Simulation summary

crystal; system; theory; remark; result
amorphous 5:1:3 indium-gallium-zinc oxide; mean spectrum of 8 random O atoms, defect-free, quenched sample 3, 1 eV broadening, energy scale calibrated to ZnO's measured peak; LAK with a full core hole on r2SCAN geometries; "such values missed their lab check; a learned potential made the glass"; "O K-edge XANES onset energy at σ = 0.25 Mb 531.65 eV; absorption-weighted mean photon energy ⟨E⟩ at the O K edge from 528 to 548 eV 538.54 eV; O K-edge absorption peak energy (single peak) 533.6 eV"
amorphous 10:1:1 indium-gallium-zinc oxide; "O atom (of a hydroxyl; neighbours In at 2.23 Å (which has 6 O), In at 2.35 Å (6 O), In at 2.41 Å (6 O); H at 0.971 Å; 0.97 Å from the defect) at interstitial H (charge +1; as a hydroxyl; nearest metals In at 2.5 Å, In at 2.6 Å, In at 2.6 Å, In at 2.9 Å and In at 3.1 Å), 1 eV broadening, energy scale calibrated to ZnO's measured peak"; r2SCAN with half a core hole; "such values missed their lab check; a learned potential made the glass"; "O K-edge XANES onset energy at σ = 0.25 Mb 533.35 eV; absorption-weighted mean photon energy ⟨E⟩ at the O K edge from 528 to 548 eV 539.56 eV; oxygen K-edge absorption peak energy (1st of 2 peaks) 536.3 eV; O K-edge absorption peak energy (2nd of 2 peaks) 538.8 eV"